Calculated properties

According to r2SCAN, Y on Zr's site in monoclinic ZrO2 (space group P21/c) (in its lowest form at each charge) (remark: not checked against measurements) has a minimum principal component of the elastic dipole tensor, charge state -1, Fermi level at the valence band maximum (positive for expansion) of 5.3 eV, an intermediate principal value of the elastic dipole tensor (positive = expansive) for charge state -1, Fermi level at the VBM of 8.0 eV and a P<sub>1</sub> in the -1 charge state for E<sub>F</sub> = E<sub>v</sub> (elastic dipole principal values ordered P<sub>1</sub> ≥ P<sub>2</sub> ≥ P<sub>3</sub>, positive for dilatation of the crystal) of 11.8 eV.